DFT results

crystal; symmetry; system; theory; density of states within about 0.4 eV of the Fermi energy [states/eV per atom]
Mo2Se3Te; Pm; In substituting for Mo (next to 2 Mo, 5 Se and 1 Te), 1 in 8; r2SCAN; 0.297